DFT results

Within r2SCAN, Ca3PtGa3Ge2 (P-62m) is found to have a states at the Fermi level per eV per atom of its element (Ca 3d) of 0.18, a states at the Fermi level per eV per atom of its element (Pt 5d) of 0.093, a states at the Fermi level per eV per atom of its element (Ga 4s) of 0.046, a states at the Fermi level per eV per atom of its element (Ga 4p) of 0.25, a states at the Fermi level per eV per atom of its element (Ge 4s) of 0.007 and a states at the Fermi level per eV per atom of its element (Ge 4p) of 0.32. Within r2SCAN, orthorhombic Ba2 O5 Sb1 (Pnma, No. 62) is found to have a mean Bader charge (Ba) of 1.61 e, a mean Bader charge (Sb) of 3.02 e and a mean Bader charge (O) of -1.25 e. tetragonal Si1 Sn1 Te2 Zr2 (P-4m2, No. 115) was studied in r2SCAN, where its resistivity times mean free path along worst axis equals 178 ×10⁻¹⁶ Ω m². tetragonal intermetallic HfRhPdGa (I-4m2, No. 119) was studied in r2SCAN, where its volume equals 15.6 Å³ per atom. Within r²SCAN+U shifted to the HSE06 gap, orthorhombic magnesium nickel fluoride (MgNiF4) (Cmmm, No. 65) is found to have a refractive index at 589 nm (along a) of 1.47, a refractive index at 589 nm (along b) of 1.46 and a refractive index at 589 nm (along c) of 1.49. Within r2SCAN, cubic intermetallic NbRhIrZn (F-43m, No. 216) is found to have a permittivity at 633 nm (ε1) of 16 and a permittivity at 633 nm (ε2) of 23. Within r²SCAN+rVV10, triclinic C17H18O (P-1, No. 2) is found to have a field gradient Vzz (O) of -18.1 ×10²¹ V/m², a field gradient's asymmetry (O) of 0.31, a quadrupole coupling size (O) of 11.2 MHz and a highest NQR line (O) of 3.31 MHz. monoclinic As4 Ca5 P4 (C2/m, No. 12) was studied in r2SCAN, where its bulk over shear modulus equals 1.37, its longitudinal sound speed equals 5.51 km/s, its transverse sound speed equals 3.35 km/s, its mean sound speed equals 3.70 km/s, its Debye temperature equals 383 K and its minimum lattice thermal conductivity equals 0.82 W/(m K). Within r²SCAN+SOC, monoclinic lithium magnesium protactinium selenide (Li3Mg2PaSe6) (C2/m, No. 12) is found to have a valence spin splitting of 0.00 meV, a valence spin splitting coefficient α of 0.00 eV Å, a conduction spin splitting of 0.00 meV and a conduction spin splitting coefficient α of 0.00 eV Å. rhombohedral intermetallic NbCo (R-3m, No. 166) was studied in r2SCAN, where its electrons per atom (filled shells, Nb 4d) equals 4.3, its band centre from the Fermi level (filled shells, Nb 4d) equals -2.32 eV, its electrons per atom (filled shells, Co 3d) equals 7.7 and its band centre from the Fermi level (filled shells, Co 3d) equals -2.40 eV. Within r2SCAN, orthorhombic yttrium hafnium arsenide (Y3HfAs4) (Cmmm, No. 65) is found to have a mean Bader charge (Y) of 1.78 e, a mean Bader charge (Hf) of 1.85 e and a mean Bader charge (As) of -1.80 e. TlCr(SO4)2 (C2/m) was studied in r²SCAN+U, where its calculated band gap equals 3.35 eV. monoclinic intermetallic InSn4Bi (C2/m, No. 12) was studied in r2SCAN, where its colour CIELAB (L*) equals 93, its colour CIELAB (a*) equals 0.00, its colour CIELAB (b*) equals 1 and its colour CIELAB (C*) equals 1. CaCdSnCl6 (P-31c) was studied in r²SCAN+rVV10, where its field gradient Vzz (Ca) equals 0.50 ×10²¹ V/m², its field gradient's asymmetry (Ca) equals 0.00, its quadrupole coupling size (Ca) equals 0.494 MHz, its highest NQR line (Ca) equals 0.106 MHz, its field gradient Vzz (Cd) equals 0.30 ×10²¹ V/m² and its field gradient's asymmetry (Cd) equals 0.00. Within r2SCAN, rhombohedral intermetallic La3Ni2Pt7 (R-3m, No. 166) is found to have a states at the Fermi level of 0.55 per eV per atom. YbBi2O4Cl (P4/mmm) was studied in r2SCAN, where its electrons per atom (filled shells, Bi 6p) equals 1.4, its band centre from the valence band top (filled shells, Bi 6p) equals -3.59 eV, its electrons per atom (filled shells, O 2p) equals 5.0, its band centre from the valence band top (filled shells, O 2p) equals -2.56 eV, its electrons per atom (filled shells, Cl 3p) equals 5.6 and its band centre from the valence band top (filled shells, Cl 3p) equals -2.24 eV. Within r2SCAN, La3Rh2Ga3 (C2/m) is found to have a states at the Fermi level of 0.47 per eV per atom. Within r²SCAN+rVV10 shifted to the HSE06 gap, hexagonal cesium indium bromide (Cs3In2Br9) (P63/mmc, No. 194) is found to have a refractive index at long wavelengths of 1.85, an electronic permittivity of 3.44, a refractive index at 589 nm of 1.90, a birefringence at long wavelengths of 0.003, a birefringence at 589 nm of 0.005 and a Abbe number of 25. Within r2SCAN, NbGa3 (I4/mmm) is found to have a unscreened plasma energy of free electrons of 2.15 eV, a least unscreened plasma energy over polarisations of 2.08 eV, a lowest plasmon of 15.92 eV, a sunlight absorbed by an opaque piece of 48 %, a daylight through a 10 nm film of 18 % and a width of hyperbolic range of 0.00 eV. Fr2CdSe2 (Ibam) was studied in r²SCAN+rVV10, where its mean Bader charge (Fr) equals 0.78 e, its mean Bader charge (Cd) equals 0.71 e and its mean Bader charge (Se) equals -1.13 e. CaPt2Ge2 (P4/nmm) was studied in r2SCAN, where its reflectance (450 nm) equals 44 %, its reflectance (550 nm) equals 63 %, its reflectance (633 nm) equals 67 % and its reflectance (650 nm) equals 68 %. Within r2SCAN, cubic intermetallic Ba2Mg6CuZn (Fm-3m, No. 225) is found to have a site moments (Ba) of 0.20 μB, a site moments (Cu) of 0.03 μB and a site moments (Zn) of -0.03 μB. orthorhombic rhodium palladium germanide (RhPdGe2) (Pmc21, No. 26) was studied in r2SCAN, where its plasma frequency equals 3.63 eV, its rms Fermi velocity equals 4.97 ×10⁵ m/s, its resistivity times mean free path equals 21.8 ×10⁻¹⁶ Ω m², its lowest plasma frequency equals 2.43 eV, its highest plasma frequency equals 4.87 eV and its resistivity times mean free path along best axis equals 14.0 ×10⁻¹⁶ Ω m². Within r2SCAN, tetragonal intermetallic Sc2MgAu (P4/mmm, No. 123) is found to have an electrons per atom (filled shells, Sc 3d) of 2.0, a band centre from the Fermi level (filled shells, Sc 3d) of -1.62 eV, an electrons per atom (filled shells, Au 5d) of 9.6 and a band centre from the Fermi level (filled shells, Au 5d) of -5.25 eV.